DFT results

trigonal NbSiC₂ in P3m1, trigonal, phosphorus incorporated on the carbon sublattice (PC) (site 1 of 6), substitution level 1/18; PET-MAD-S 1.6 (machine-learned potential); substitution energy 0.17 eV